{"compound": "FeGe2SeTe2", "space_group": "No. 156", "method": "MACE-MPA-0 (machine-learned potential)", "remark": "not the ground state", "min. optical phonon freq. at Γ (imag. as negative) [cm^-1]": 43.21}
{"compound": "InGa3B2N6", "space_group": "P3m1", "method": "PET-OMAD-S (machine-learned potential)", "min. optical phonon freq. at Γ (imag. as negative) [cm^-1]": 64.36}
{"compound": "GaAuO2", "space_group": "No. 156", "method": "SevenNet-0 (machine-learned potential)", "min. optical phonon freq. at Γ (imag. as negative) [cm^-1]": -101.6}
{"compound": "ReNbS4", "system": "2D sheet", "method": "SevenNet-0 (machine-learned potential)", "min. optical phonon freq. at Γ (imag. as negative) [cm^-1]": 74.15}
{"compound": "PdZrS4", "space_group": "No. 10", "system": "-1.2% biaxial strain in the (100) plane", "method": "rVV10", "min. optical phonon freq. at Γ (imag. as negative) [cm^-1]": -86.21}
{"compound": "RuSi", "space_group": "P213", "system": "on the lattice of CoSi", "method": "PBE", "min. optical phonon freq. at Γ (imag. as negative) [cm^-1]": 204.3}
{"compound": "ordered TiS0.5Se1.5", "space_group": "No. 156", "method": "optB88-vdW", "min. optical phonon freq. at Γ (imag. as negative) [cm^-1]": 17.88}
{"compound": "B2AsSb", "space_group": "P-4m2", "system": "-2% biaxial strain in the (001) plane", "method": "PBE", "min. optical phonon freq. at Γ (imag. as negative) [cm^-1]": 155.0}
{"compound": "1T-tin diselenide", "system": "+1.5% uniaxial strain along [11-20]", "method": "PBE+D3", "min. optical phonon freq. at Γ (imag. as negative) [cm^-1]": 119.7}
{"compound": "copper aluminum oxide", "space_group": "No. 122", "method": "rigid-ion Morse (force field)", "min. optical phonon freq. at Γ (imag. as negative) [cm^-1]": 171.6}
{"compound": "Zr2HfS5Se", "space_group": "No. 156", "method": "PET-OMat-S+D3(BJ) (machine-learned potential)", "min. optical phonon freq. at Γ (imag. as negative) [cm^-1]": 26.12}
{"compound": "PtCo4Mn5", "space_group": "No. 123", "method": "PET-OMat-S (machine-learned potential)", "min. optical phonon freq. at Γ (imag. as negative) [cm^-1]": 68.75}
{"compound": "Sc2AgS4", "space_group": "No. 139", "method": "PET-OMat-S (machine-learned potential)", "min. optical phonon freq. at Γ (imag. as negative) [cm^-1]": -160.0}
{"compound": "Ti2Sn3O10", "space_group": "Cmmm", "method": "PBE", "min. optical phonon freq. at Γ (imag. as negative) [cm^-1]": 62.46}
{"compound": "ZrMg4N4", "space_group": "No. 215", "method": "TPSS", "min. optical phonon freq. at Γ (imag. as negative) [cm^-1]": 208.7}
{"compound": "TaHf", "space_group": "No. 123", "method": "PBEsol", "min. optical phonon freq. at Γ (imag. as negative) [cm^-1]": 73.44}
{"compound": "Al2SeS", "system": "sheet", "method": "LDA", "min. optical phonon freq. at Γ (imag. as negative) [cm^-1]": 72.28}
{"compound": "tantalum arsenide", "space_group": "No. 109", "system": "+1% biaxial strain in the (001) plane, other dimensions held", "method": "MACE-MPA-0 (machine-learned potential)", "min. optical phonon freq. at Γ (imag. as negative) [cm^-1]": 108.0}
{"compound": "K2NiO2", "space_group": "I4/mmm", "system": "-2% biaxial strain in the (001) plane", "method": "PET-OMat-S (machine-learned potential)", "min. optical phonon freq. at Γ (imag. as negative) [cm^-1]": 95.44}
{"compound": "ordered W0.5Mo0.5O3", "space_group": "No. 74", "method": "PBEsol", "min. optical phonon freq. at Γ (imag. as negative) [cm^-1]": -272.9}
{"compound": "HfSiC2", "space_group": "No. 186", "method": "PBEsol", "min. optical phonon freq. at Γ (imag. as negative) [cm^-1]": 45.51}
{"compound": "CdCl2-type nickel chloride", "system": "-4.5% biaxial strain in the (0001) plane, other dimensions held", "method": "MACE-MPA-0+D3(BJ) (machine-learned potential)", "min. optical phonon freq. at Γ (imag. as negative) [cm^-1]": 157.8}
{"compound": "CsOs2S6", "space_group": "Fd-3m", "method": "PET-OMat-S (machine-learned potential)", "min. optical phonon freq. at Γ (imag. as negative) [cm^-1]": -116.1}
{"compound": "Sc2LaN3", "space_group": "No. 164", "method": "PBE", "min. optical phonon freq. at Γ (imag. as negative) [cm^-1]": 82.08}
{"compound": "NbMo5N6", "space_group": "P-3m1", "method": "PET-OMat-S (machine-learned potential)", "min. optical phonon freq. at Γ (imag. as negative) [cm^-1]": 94.04}
{"compound": "TiSiC2", "space_group": "No. 186", "system": "+3% biaxial strain in the (0001) plane, other dimensions held", "method": "PBEsol", "min. optical phonon freq. at Γ (imag. as negative) [cm^-1]": 95.84}
{"compound": "Bi3Sb", "space_group": "No. 160", "method": "PBEsol+D3(BJ)", "min. optical phonon freq. at Γ (imag. as negative) [cm^-1]": 58.76}
{"compound": "SnHfPb2O6", "space_group": "No. 25", "method": "MACE-MPA-0 (machine-learned potential)", "min. optical phonon freq. at Γ (imag. as negative) [cm^-1]": -61.96}
{"compound": "RuNiGe4", "space_group": "R-3m", "method": "SevenNet-l3i5 (machine-learned potential)", "min. optical phonon freq. at Γ (imag. as negative) [cm^-1]": 27.37}
{"compound": "Pt3FeB4", "space_group": "No. 6", "method": "PET-OMat-S (machine-learned potential)", "min. optical phonon freq. at Γ (imag. as negative) [cm^-1]": 73.56}
{"compound": "Ge3Sc2Se3Te3", "space_group": "No. 12", "method": "SevenNet-l3i5 (machine-learned potential)", "min. optical phonon freq. at Γ (imag. as negative) [cm^-1]": -89.18}
{"compound": "Ca2SbCl", "space_group": "No. 156", "method": "PBE", "min. optical phonon freq. at Γ (imag. as negative) [cm^-1]": 66.60}